DFT results

## monoclinic CuCa5O6 in #12
r2SCAN results
mh at 14° to the (001) plane normal: 7.0 m₀
hole effective mass along b: 8.7 m₀

## rhombohedral InAg2NaBr6 in #146
r2SCAN+rVV10 results
effective hole mass parallel to the ab plane: 2.5 m₀
hole effective mass along [001]: 1.9 m₀